N12 predicts that a neutral native Ru interstitial in ordered Sr0.5Ca0.5RuGe in P4mm, No. 99 (24 atoms per supercell) has a density of states within about 0.4 eV of the Fermi level of 0.574 states/eV per atom.
mBEEF predicts that a neutral Cu-on-Ga antisite (5-fold site) in Y2Pd4CuGa3 in P-4m2 (40-atom cell) has a density of states within about 0.4 eV of the Fermi level of 0.474 states/eV per atom.
r²SCAN predicts that La substituting for Y (3-fold site) in Y2PTe in R3m (1 in 14) has a density of states within about 0.4 eV of the Fermi level of 0.426 states/eV per atom.
HISS gives Ti6CuZn in P4/mmm, No. 123 a density of states within about 0.4 eV of the Fermi level of 0.851 states/eV per atom.
r²SCAN gives a neutral Nb-site vacancy in TiNbMo2N4 in P-6m2, No. 187 (32 atoms per supercell) a density of states within about 0.4 eV of the Fermi level of 0.508 states/eV per atom.
TM predicts that Cu substituting for Ni in LaRhNiSi2 in I-4m2 (1 in 5) has a density of states within about 0.4 eV of the Fermi level of 0.765 states/eV per atom.
r2SCAN+rVV10 gives Fe4CoGa2 in R-3m, No. 166 a density of states within about 0.4 eV of the Fermi level of 0.630 states/eV per atom, a spin polarisation near the Fermi level of -42.44 % and a largest spin moment on one atom of 2.714 μB.
When MnO (Fm-3m) is measured, the ordered moment is 5 μB (for Mn, neutron diffraction). r²SCAN predicts that manganese(II) oxide (MnO) in P42/mmc, No. 131 has a density of states within about 0.4 eV of the Fermi level of 0.443 states/eV per atom, a spin polarisation near the Fermi level of 33.15 % and a largest spin moment on one atom of 3.444 μB.
rev-vdW-DF2 gives La2Pd2ZnSn in Pmc21 a density of states within about 0.4 eV of the Fermi level of 0.642 states/eV per atom.
MS-PBEl predicts that an In substitutional on Sb in Ca5Sb3 in P63/mcm, No. 193 (substituted fraction x = 1/12) has a density of states within about 0.4 eV of the Fermi level of 0.269 states/eV per atom.
r2SCAN+D3(BJ)-ATM predicts that Sc substituting for Sb in Cu3SbSe4 in I-42m (1 in 4) has a density of states within about 0.4 eV of the Fermi level of 0.439 states/eV per atom.
vdW-DF3-opt2 predicts that a Zn substitutional on Al in TiMo5Al2 in P-4m2, No. 115 (25% Zn doping) has a density of states within about 0.4 eV of the Fermi level of 0.796 states/eV per atom.
r²SCAN gives GdCu2O4 in I41/a, No. 88 a density of states within about 0.4 eV of the Fermi level of 0.228 states/eV per atom, a spin polarisation near the Fermi level of 88.49 % and a largest spin moment on one atom of 6.957 μB.
r2SCAN+SOC predicts that a Sc substitutional on Nb in Y2NbIr3 in P63/mmc, No. 194 (substituted fraction x = 1/6) has a density of states within about 0.4 eV of the Fermi level of 0.611 states/eV per atom.
GGA-PBEsol predicts that a neutral Cu-site vacancy (next to 5 Al and 3 Ni) in Pt2NiCu2Al7 in Cm, No. 8 (36 atoms per supercell) has a density of states within about 0.4 eV of the Fermi level of 0.430 states/eV per atom.
GGA-PBEsol predicts that a neutral Ni vacancy (site 1 of 4) in La3YNi8 in Cm (36-atom cell) has a density of states within about 0.4 eV of the Fermi level of 0.684 states/eV per atom.
GGA-PBEsol gives a neutral Ni antisite on the Pt site (next to 4 Fe and 8 Pt) in Fe4Pt5Ni4 in P-1, No. 2 (26 atoms per supercell) a density of states within about 0.4 eV of the Fermi level of 0.987 states/eV per atom, a spin polarisation near the Fermi level of -46.01 %, a net spin moment of the cell of 32.18 μB and a largest spin moment on one atom of 2.927 μB.
r2SCAN+D3(BJ) gives HfVSe4 in P21/m a density of states within about 0.4 eV of the Fermi level of 0.398 states/eV per atom, a spin polarisation near the Fermi level of 67.73 % and a largest spin moment on one atom of 1.367 μB.
r²SCAN predicts that an Ag substitutional on Au (site 2 of 3) in YPd4Au3 in Pmma, No. 51 (substituted fraction x = 1/12) has a density of states within about 0.4 eV of the Fermi level of 0.310 states/eV per atom.
rVV10 gives Sc4GaC2Bi in P-6m2, No. 187 a density of states within about 0.4 eV of the Fermi level of 0.418 states/eV per atom.
HSE06+D3(BJ) predicts that a Cl substitutional on Se (site 3 of 4) in TaMo3Se8 in Pmm2, No. 25 (substituted fraction x = 1/16) has a density of states within about 0.4 eV of the Fermi level of 0.187 states/eV per atom.
HSE gives La2Pd4BiSb3 in P-4m2, No. 115 a density of states within about 0.4 eV of the Fermi level of 0.330 states/eV per atom.
GGA-PBEsol predicts that a Zr substitutional on Ta in TaMo3 in P4/nmm, No. 129 (substituted fraction x = 1/8) has a density of states within about 0.4 eV of the Fermi level of 0.483 states/eV per atom.
GGA-PBEsol gives a neutral native Sn interstitial in K2TaSnO6 in Fm-3m, No. 225 (30 atoms per supercell) a density of states within about 0.4 eV of the Fermi level of 0.088 states/eV per atom.